Task: estimate the HISS + one-dimensional multiphonon theory with HSE06 coupling result for the O_N–H_i center in GaN (total magnetization (μB): 1 for q = +1, 0 for q = 0, metastable minimum for q = +1) (remark: one charge is never the lowest (negative U); the pair isn't bound at some charges; such values missed their lab check badly, and real capture can be far faster).
Answer: direct multiphonon capture cross-section at 300 K (hole capture at charge 0) 2.3e-15 cm²

Task: estimate the HISS result for a germanium monovacancy near the interface of Al2O3 with the (001) face of germanium (0.6 Å into the Ge from interface 1, the upper (001) face of Ge against Al2O3, at a site bonded to 2 Ge + 2 O, Fermi level at the VBM of Ge, against Ge) (remark: one site in one model; includes a wider rearrangement of the stack; the carrier is trapped on other atoms nearby; its rebonding leaves an atom further out short of a bond; not converged with the cell's size; not checked against measurements).
Answer: formation energy (charge -1) 2.33 eV

Task: estimate the r²SCAN+rVV10//rev-vdW-DF2 result for the reaction Al(C2H5)(hfac)* → Al(C2H5)* + hfac* on Al/Cu-terminated η2-CuAl(001) (axes b < c < a) (hfac: hexafluoroacetylacetonate) (remark: this method puts whole depositions too far uphill).
Answer: reaction energy (each species adsorbed separately) 1.54 eV

Task: estimate the r²SCAN+rVV10//rev-vdW-DF2 result for the Langmuir–Hinshelwood step Rh(CH2CHCH2)3* + O* → Rh(CH2CHCH2)2(CH2CHCH)* + OH* on the (211) surface of Rh precovered with 7.9 O per nm² (slab cell with a surface area of 1.78 nm²) (remark: the same calculation in rev-vdW-DF2 missed its lab check on clean surfaces' barriers; the layer rearranges into a higher form than its reference, and a lower one may exist; the barrier may be far too high, as the path may not begin at the reactant's lowest pose; the slab's lower magnetic state isn't used).
Answer: activation barrier from the separately adsorbed reactants 1.40 eV

Q: What does RPBE//r²SCAN+rVV10 give for the ligand transfer F* + SiCl4 → Cl* + SiFCl3, which hands Cl to the added Zn atom (originally bonded to 5 F) on ZnF2(110) with a single ZnF2 unit added (1.65 nm² slab cell) (remark: not checked against measurements)?
A: The adsorption energy before reaction (negative if bound) is 0.39 eV, the reaction energy (from the separated reactants to the adsorbed products, before desorption) is -0.64 eV and the reaction energy (from the separated reactants to the separated products, in the surface's lowest form found) is -0.79 eV.

Task: estimate the rev-vdW-DF2//r²SCAN+rVV10 result for the reaction O-AlMe(OiPr)* + N2H4 → O-Al(OiPr)(NHNH2)* + CH4 (co-reactant's ligand exchange; following O-H* + AlMe2(OiPr) → O-AlMe(OiPr)* + CH4; the grafted Al is bonded to one O and one OH of the surface) on α-cristobalite SiO2(101) with 4.9 single silanols per nm² (1.63 nm² cell) (remark: not checked against measurements; includes a rearrangement of the surface).
Answer: adsorption energy before reaction (negative if bound) -0.93 eV

Task: estimate the HSE06 result for the C_O–Y_Hf center in HfO2 (Pca21) (charge 0, spin 1/2, on the O site with 4 Hf at a mean 2.18 Å, about C1 symmetry, nucleus: O with 1 C at 1.44 Å and 4 Hf at 2.16 to 2.74 Å, 1.44 Å from the atom with the most spin) (remark: the electron may be partly the host's own).
Answer: principal ¹⁷O hyperfine value (smallest in size) 5.46 MHz, principal ¹⁷O hyperfine value (middle in size) 7.60 MHz, principal ¹⁷O hyperfine value (largest in size) -47.3 MHz and core-polarization part of the isotropic ¹⁷O hyperfine coupling 13.7 MHz

Q: What does rev-vdW-DF2 give for the reaction of adsorbed TiBr4 with adsorbed SiI3 to adsorbed TiBr3 and adsorbed SiBrI3 on Si-terminated TiSi(210) (axes b < c < a) (remark: close to its periodic image, so may depend on the cell's size)?
A: The Ti-Br distance in the transition state (breaking bond) is 3.69 Å, the Br-Si distance in the transition state (forming bond) is 3.13 Å, the magnitude of the transition state's imaginary frequency (rigid slab) is 45 cm-1, the net Bader charge on the adsorbate in the transition state is -1.34 e and the zero-point correction to the forward barrier is 0.00 eV.

Q: What does r²SCAN molecular dynamics give for one impact of a neutral 25 eV Ar atom on Si(100)-(2×1) dimer rows capped with one Cl per dimer atom, 6.8 Cl per nm² swapped for F (normal-incidence trajectory, lateral offset 1.31 Å from Si (2.5 Å below top) and 0.63 Å from Si (3.8 Å below top), T = 0 K, depths from the top host atom (positive into the slab)) (remark: one trajectory, not a mean)?
A: The distance from the projectile to its nearest atom (at 37.3 fs) is 2.68 Å, the distance from the projectile to its nearest atom (at 43.5 fs) is 2.29 Å, the distance from the projectile to its nearest atom (at 54.5 fs) is 1.79 Å, the distance from the projectile to its nearest atom (at 72.4 fs) is 1.82 Å, the distance from the projectile to its nearest atom (at 223.1 fs) is 2.40 Å and the distance from the projectile to its nearest atom (at 373.1 fs) is 2.62 Å.

Q: What does HSE06 give for Ni_B in zinc-blende BAs (energetically preferred configuration in each charge state) (remark: not checked against measurements)?
A: The relaxation volume (charge 0) is 10.6 Å³, the slope of the formation energy with tensile biaxial strain in the (001) plane (charge 0) is -147 meV/% and the slope of the formation energy with tensile strain under uniaxial stress along [110] (charge 0) is -72 meV/%.

Task: estimate the DD-PBE0 on HSE06 geometries result for Y_Ge in α-quartz GeO2 (charge +1, spin 1, about C1 symmetry, nucleus: Y with 7 O at 2.01 to 2.87 Å, part of the defect, 3.27 Å from the atom with the most spin) (remark: a lower, rearranged state exists; the ground state is unsure; the isotropic part lacks core polarization).
Answer: isotropic ⁸⁹Y hyperfine coupling a 2.81 MHz and axial ⁸⁹Y hyperfine coupling b (A∥ = a + 2b) 0.07 MHz

Task: estimate the harmonic transition-state theory on RPBE//rev-vdW-DF2 result for acac* → CH3CCHC(CH3)O* + O* on Co/Si-terminated CoSi2(110) (acac: acetylacetonate).
Answer: log10 of the forward rate constant in s⁻¹ (200 °C) 6.4, log10 of the forward rate constant in s⁻¹ (300 °C) 7.5, log10 of the forward rate constant in s⁻¹ (400 °C) 8.4 and log10 of the backward rate constant in s⁻¹ (300 °C, per site at unit coverages) -3.9